Calculated properties

According to r²SCAN, Sc2S(101) (No. 129) (10.1-Å-thick slab) has a density of states within about 0.2 eV of the Fermi energy of 0.902 states/eV per atom.
At the mBEEF level, Ca4PdAg(101) (No. 124) (9.5-Å-thick slab) shows a density of states within about 0.2 eV of the Fermi energy of 0.667 states/eV per atom.
According to LDA, Sc2NiAl4Ge2 (No. 139) has a density of states within about 0.2 eV of the Fermi energy of 0.356 states/eV per atom.
At the HSE06+D3(BJ) level, a sheet of LaGeI (No. 164) (number of layers: 2) (remark: doubtful) shows a density of states within about 0.2 eV of the Fermi energy of 0.259 states/eV per atom.
According to HSE06, a (110) film of Zr8Sn (parent-cubic {100} orientation, thickness of about 14 Å, with replacement of the outermost zirconium by scandium) has a density of states within about 0.2 eV of the Fermi energy of 1.087 states/eV per atom.
At the mBEEF level, Pd8AuZn2(001) (No. 12) (11.8-Å-thick slab) shows a density of states within about 0.2 eV of the Fermi energy of 0.800 states/eV per atom.
At the PBEsol level, Fe3PtNi3 (No. 107) (remark: doubtful: it relaxed to a cell whose proportions differ from the given one's by over 8%) shows a density of states within about 0.2 eV of the Fermi energy of 1.074 states/eV per atom, a spin polarization near E_F of -58.12 %, a G_Hill of 76.08 GPa, a Hill-averaged Young's modulus of 204.7 GPa, a c11 of 383.8 GPa and a c12 of 96.47 GPa.
According to r²SCAN, Ta3Nb3Pt2(10-10) (No. 155) (8.4-Å-thick slab) has a density of states within about 0.2 eV of the Fermi energy of 0.990 states/eV per atom.